Simulation summary

Within DFT (r2SCAN), NbRhSn in F$\bar{4}$3m is found to have a maximum longitudinal piezoelectric stress coefficient of 1.00 C m⁻², an effective d$_{33}$ along the optimum direction of 6.8 pC/N, a largest piezoelectric shear constant d of 11.8 pC/N, an absolute value of the hydrostatic piezoelectric charge coefficient of 0.0 pC/N, a maximum g$_{33}$ over all directions of 23.6 mV m/N and a maximum thickness-mode electromechanical coupling coefficient k_t² of 1.3 %. CaVSi$_{2}$O$_{6}$ in C2/c was studied in r²SCAN+U and HSE06, where its ω$_{LO}$,max equals 1138 cm^-1. Within DFT (r2SCAN), BaP$_{8}$ in P$\bar{1}$ (at a temperature of 300 K) is found to have a 3rd-order/2nd-order force ratio in percent for thermal displacements with classical statistics of 16, a percentage contribution of four-phonon processes to the scattering of heat-carrying phonons of 5 and a tunnelling contribution as a percentage of thermal conductivity of 4. Hole carriers in ZnSe was studied in r²SCAN+SOC, where its (S²σ/τ)_max at T = 300 K subject to abs(S) ≥ 100 μV/K equals 6.8 ×10¹⁰ W/(m K² s) and its (S²σ/τ)_max at T = 600 K subject to abs(S) ≥ 100 μV/K equals 26 ×10¹⁰ W/(m K² s). Y$_{2}$ZnTiO$_{6}$ in R3 (at a temperature of 300 K) was studied in DFT (r2SCAN), where its phonon thermal conductivity equals 5.1 W/m-K, its lattice thermal conductivity κ$_{pure}$ of isotopically pure material equals 5.1 W/m-K, its polycrystalline lattice thermal conductivity (100 nm grain size) equals 3.5 W/m-K, its thermal diffusivity of the lattice equals 1.9 mm²/s, its volumetric heat capacity at constant volume equals 2.73 MJ/(m³ K) and its anharmonic linewidth/frequency (heat-capacity-weighted, %) equals 2.8. Within r²SCAN+U, Ba$_{4}$Mn$_{3}$HfO$_{12}$ in R$\bar{3}$m (at a temperature of 600 K) is found to have a phononic part of the thermal conductivity for heat flow along the crystallographic a axis of 2.8 W/m-K, a κ$_{lat}$ (b axis) of 2.8 W/m-K and a lattice thermal conductivity κ$_{l}$ in the c direction of 3.0 W/m-K. Within HSE06+SOC, electron carriers in BiCuPtS$_{3}$ in P2$_{1}$2$_{1}$2$_{1}$ is found to have a maximum PF/τ at 300 K of 6.3 ×10¹⁰ W/(m K² s), a maximum PF/τ at 600 K of 13 ×10¹⁰ W/(m K² s) and a maximum PF/τ at 900 K of 19 ×10¹⁰ W/(m K² s). K$_{6}$InTe$_{4}$Cl in P6$_{3}$mc was studied in r²SCAN and r²SCAN+rVV10 (remark: signs depend on the cell's orientation), where its bare electronic contribution to r$_{33}$ equals -3.38 pm/V, its bare electronic contribution to r$_{51}$ equals 0.32 pm/V and its bare electronic contribution to r$_{13}$ equals 0.33 pm/V.